Calculated properties

orthorhombic CoNi$_2$Be$_3$ (Cmmm, No. 65) | r2SCAN | unscreened plasma energy of free electrons: 5.01 eV | least unscreened plasma energy over polarisations: 4.91 eV | lowest plasmon: 20.03 eV | plasmonic quality −ε1/ε2 at 633 nm: 0.11 | sunlight absorbed by an opaque piece: 39 % | daylight through a 10 nm film: 23 %